Simulation summary

We ran r2SCAN on NpAu2Si2 in No. 139 and found that its states at the Fermi level per eV per atom of its element (Np 6d) is 0.31, its states at the Fermi level per eV per atom of its element (Np 5f) is 0.29, its states at the Fermi level per eV per atom of its element (Au 5d) is 0.067 and its states at the Fermi level per eV per atom of its element (Si 3p) is 0.19.

When FePt2 in Cmcm is calculated with r2SCAN, the states at the Fermi level per eV per atom of its element (Fe 3d) is 0.95 and the states at the Fermi level per eV per atom of its element (Pt 5d) is 0.37.